r²SCAN gives Nb₃O₇ (I-4m2) a theoretical density of 4.75 g/cm3, an energy relative to competing phases of 37 meV atom⁻¹, a cohesive energy per atom of 6.75 eV atom⁻¹ and a N(EF) of 0.29 per eV per atom.
r²SCAN gives KAgPd₂F₆ (Pmn2₁) a theoretical density of 5.40 g/cm3, an energy relative to competing phases of 3 meV atom⁻¹ and a cohesive energy per atom of 3.44 eV atom⁻¹.
PBE predicts that anti-Ruddlesden–Popper Ba₄As₂O has a theoretical density of 5.09 g/cm3, an energy relative to competing phases of 5 meV atom⁻¹ and a cohesive energy per atom of 3.90 eV atom⁻¹.
r2SCAN+rVV10 gives KGdSnTe₄ (P2₁) a theoretical density of 5.38 g/cm3, an energy relative to competing phases of 70 meV atom⁻¹ and a cohesive energy per atom of 3.62 eV atom⁻¹.